According to r2SCAN+U+rVV10, Tl2ZnMnBr6 (space group I4) has an electron mass (in the ab plane) of 0.45 m_e and an electron mass (along c) of 0.49 m_e.

According to r2SCAN, ZrSc₂S (space group #160) has a nearest neighbours (Sc–S) of 2.56 Å and a nearest neighbours (Sc–Zr) of 3.21 Å.

According to r2SCAN, Sn₄InCu₃La₂ (space group #115) has a field gradient Vzz (La) of 4.94 ×10²¹ V/m², a field gradient's asymmetry (La) of 0.51, a quadrupole coupling size (La) of 24.6 MHz, a highest NQR line (La) of 5.13 MHz, a field gradient Vzz (In) of -6.61 ×10²¹ V/m² and a field gradient's asymmetry (In) of 0.00.

According to r2SCAN, Rh₂Nb₄Ta₅ (space group #12) has an elastic constant (C44) of 64.8 GPa, an elastic constant (C55) of 74.0 GPa, an elastic constant (C66) of 61.7 GPa, an elastic constant (C15) of -2.9 GPa, an elastic constant (C25) of -6.8 GPa and an elastic constant (C35) of 1.2 GPa.

According to r2SCAN, Lu₂Hf₂O₇ (lutetium hafnate) (space group #12) has a field gradient Vzz (Lu) of -16.7 ×10²¹ V/m², a field gradient's asymmetry (Lu) of 0.36, a quadrupole coupling size (Lu) of 1413 MHz, a highest NQR line (Lu) of 299 MHz, a field gradient Vzz (Hf) of -12.5 ×10²¹ V/m² and a field gradient's asymmetry (Hf) of 0.40.

At the r2SCAN level, Y6IrSe5 (space group C2/m) shows a volume of 24.7 Å³ per atom.

At the r2SCAN level, Au₇MgSr₂ (space group #115) shows a width of hyperbolic range of 0.00 eV and a mean interband ε2 from 800 to 2500 nm of 31.

According to r2SCAN, SrNb2O6 (space group P21/c) has a gap slope with pressure of 8.6 meV/GPa, a calculated gap slope with log volume of -1.01 eV, a calculated least direct gap slope with log volume of -1.01 eV and a hydrostatic bulk modulus of 118 GPa.

According to r2SCAN+rVV10, C₉H₅AsS₂ (space group #14) has a field gradient Vzz (As) of -18.0 ×10²¹ V/m², a field gradient's asymmetry (As) of 0.46, a quadrupole coupling size (As) of 135 MHz and a highest NQR line (As) of 70.0 MHz.

At the r2SCAN level, CaIrZnGa (space group Cmc21) shows a plasma frequency of 4.20 eV, a rms Fermi velocity of 5.04 ×10⁵ m/s, a resistivity times mean free path of 16.2 ×10⁻¹⁶ Ω m², a lowest plasma frequency of 1.85 eV, a highest plasma frequency of 5.03 eV and a resistivity times mean free path along best axis of 10.0 ×10⁻¹⁶ Ω m².

At the r2SCAN level, Cu₅PS₄Cl₂ (space group #38) shows an electron effective mass of 0.59 electron masses.

According to r2SCAN, Al₉Cu₂Ba (space group #141) has a width of hyperbolic range of 0.00 eV and a mean interband ε2 from 800 to 2500 nm of 91.